Calculated properties

Formula & Case & Functional & Remark & Segregation energy from a substitutional site in bulk Cu (negative if bound) [eV] \\
\hline
sulfur in fcc copper at the (111)/($\bar{1}$$\bar{1}$5)[1$\bar{1}$0] asymmetric tilt boundary (Σ = 9) & substituting for Cu 2.4 Å from the boundary plane, one solute atom per 1.00 nm² & DFT-r2SCAN & this method missed its lab check & -0.39 \\